First-principles data

Task: estimate the rev-vdW-DF2 result for the band of the antisymmetric Ge-H stretch of GeH2 bonded to two Ge (mixed with the Ge-H stretch of GeH2 bonded to Ge; one mode per cell) at the reacting site after the step Ge2H6(g) → Ge2H5* + H* (at the two atoms of one dimer (bare Ge and bare Ge)) on Si(001)-2×1 surface without adsorbates (slab model with a cell area of 2.4 nm²) (remark: the product may have lower forms).
Answer: d_avg of the bonds involved in the stretching mode 1.544 Å

Q: What does rev-vdW-DF2 give for the band of the O-H stretch of weakly hydrogen-bonded OH bonded to Hf and Si (one mode per cell) at the reacting site after the step O-HfCl3* + H2Se → O-HfCl2(SeH)* + HCl (earlier: HfCl4 binds at O-H and loses Cl as HCl) on low-cristobalite SiO₂(101) (single-silanol coverage: 4.9 nm⁻²) (slab model with a cell area of 1.6 nm²) (remark: the product may have lower forms)?
A: The d_avg of the bonds involved in the stretching mode is 0.989 Å.

Q: What does rev-vdW-DF2 give for the band of the symmetric C-H stretch of CH3 bonded to Al and Ru (one mode per cell) at the reacting site after the step AlMe3 → AlMe2* + Me* on bare Ru(0001) (1.0 nm² cell) (remark: the product may have lower forms)?
A: The d_avg of the bonds involved in the stretching mode is 1.110 Å.

Task: estimate the PBEsol result for the band of the Si-O stretch of O bonded to Ga and Si (mixed with the Si-O stretch of OH bonded to Si; one mode per cell) at the reacting site after the step O-Si(SiCl3)Cl2* + H2O → O-Si(SiCl3)Cl(OH)* + HCl (earlier: Si2Cl6 binds at O-H and loses Cl as HCl; SiCl3 = trichlorosilyl) on amorphous InGaZnO₄ surface with 6.9 OH groups per nm² (slab model with a cell area of 1.2 nm²) (remark: one small patch, and a learned potential made the glass; another conformer than in r2SCAN+rVV10; the product may have lower forms).
Answer: d_avg of the bonds involved in the stretching mode 1.615 Å

Q: What does r2SCAN+rVV10 give for the band of the O-H stretch of hydrogen-bonded OH bonded to two Al and Ru (the higher in wavenumber of 2 such; one mode per cell) at the reacting site after the step O-H* + Ru(EtCp)2 → O-Ru(EtCp)* + EtCpH on hydroxylated α-Al₂O₃(0001) (15.3 bridging OH/nm²) (slab model with a cell area of 1.4 nm²) (remark: the product may have lower forms)?
A: The d_avg of the bonds involved in the stretching mode is 0.968 Å, the Cartesian force constant of the bonded pair projected onto the bond axis is 45.1 eV/Å² and the H···O hydrogen-bond length is 1.94 Å.

Q: What does rev-vdW-DF2 give for the band of the antisymmetric Mo-C stretch of CH2 bonded to three Mo (one mode per cell) at the reacting site after the step Me* → CH2* + H* (earlier: Me is adsorbed alone) on clean (110) surface of molybdenum (slab model with a cell area of 1.1 nm²) (remark: the product may have lower forms)?
A: The d_avg of the bonds involved in the stretching mode is 2.202 Å.

Task: estimate the r2SCAN+rVV10 result for the band of the antisymmetric N-C stretch of CH3 bonded to N (one mode per cell) at the reacting site after the step SiMe3(NMe2) → SiMe3* + NMe2* on bare InAs(110) (1.6 nm² cell) (remark: the product may have lower forms).
Answer: d_avg of the bonds involved in the stretching mode 1.445 Å and Cartesian force constant of the bonded pair projected onto the bond axis 20.9 eV/Å²

Task: estimate the rev-vdW-DF2 result for the band of the C-C stretch of CH bonded to two C and Ru (mixed with the bend of CH bonded to two C and Ru; the higher in wavenumber of 2 such; 2 modes per cell) at the reacting site after the step N-H* + RuCp2 → N-Ru(C5H5)* + CpH on β-phase Si₃N₄ (0001) surface with areal densities of 6.0 NH₂/nm² and 6.0 NH/nm² (slab model with a cell area of 1.5 nm²) (remark: the product may have lower forms).
Answer: d_avg of the bonds involved in the stretching mode 1.441 Å